Within DFT-PBEsol, Pt incorporated on the Ni sublattice in MgNi2P2 (I4/mmm, no. 139) (1 in 10) is found to have a substitution energy E_sub of 0.47 eV. the Bi3AsSe3 (010) surface (P2_1/m, no. 11) (4.2 Å film) was studied in HSE12s, where its calculated E_gap equals 1.27 eV.